compound; symmetry; system; theory; directionally averaged tensile surface stress [N/m]
B1 LaTe(100); -; LaTe-terminated, with LaTe beneath; r²SCAN+rVV10; 1.4
Ti4N; Cmmm; (201) surface, ending in Ti over Ti2N; DFT-r2SCAN; 1.4
Heusler Co2TaAl(110); -; Co2TaAl-terminated, with Co2TaAl beneath; DFT-r2SCAN; 3.6
Hf4CoP(001); P4/mcc, no. 124; terminated by half a plane of CoP, with 4 Hf beneath; DFT-r2SCAN; 1.1
BaPt3(10-11); R-3m, no. 166; terminated by half a plane of Pt, with Pt and Ba beneath; DFT-r2SCAN; 1.1
CaIr2O6(110); Pnma, no. 62; O-terminated, with O, O and O beneath; DFT-r2SCAN; -0.1
rhombohedral AgBiSe2; R-3m; (10-14) surface, ending in AgBiSe2 over AgBiSe2; DFT-r2SCAN; 0.5
Eu2PI(0001); R-3m, no. 166; terminated by half a plane of I, with Eu beneath; r²SCAN+rVV10; 0.0